Simulation summary

## rubidium erbium sulfide (RbErS₂) (P6₃/mmc), on the lattice of CsErS2
HISS results
largest on-site spin moment: 2.998 μB

## calcium manganese fluoride (CaMnF₆) (C2/m)
RPA@r2SCAN results
formation enthalpy: -3.1 eV atom⁻¹

## Mg₃Cu₄Sn intermetallic (I4/mmm)
PET-OMat-S (machine-learned potential) results
frequency of the lowest Γ-point optical mode (negative values denote imaginary frequencies): 62.89 cm^-1

## Ca₂RuCoSn₄ intermetallic (Amm2), +1.5% biaxial strain in the (001) plane, other dimensions held
HISS+SOC results
computed band gap: 0.0 eV

## CuBS₂ (P2₁), +0.75% uniaxial strain along [001]
HSE06 results
a-axis length: 3.931 Å
cell parameter along the b axis: 4.788 Å
cell parameter along the c axis: 6.943 Å
density: 3.530 g/cm³
mean NN distance: 1.924 Å
minimum first-shell coordination distance d_min of Cu: 2.298 Å

## ordered Mg₀.₁₂₅Zn₀.₈₇₅Se (I-42m)
r2SCAN results
directional harmonic mean hole mass ⟨1/mh*⟩⁻¹: 0.312 m₀

## Zr₂Hf₂C₂SeS (P3m1), P3m1 order with 5% unlike pairs
r2SCAN results
density: 8.937 g/cm³
mean NN distance: 2.413 Å

## Sc₅Co₄Pd intermetallic (P4/mmm)
PBEsol results
volume: 15 Å3/atom